Ge4PbSi2Sn [I-4] was studied in r2SCAN meta-GGA, where its density equals 5.543 g/cm³, its mean distance to the nearest neighbour equals 2.477 Å, its lattice constant a equals 5.883 Å, its lattice constant c equals 11.64 Å, its mean distance from Sn to its 4 nearest neighbours equals 2.650 Å and its mean distance from Pb to its 4 nearest neighbours equals 2.706 Å.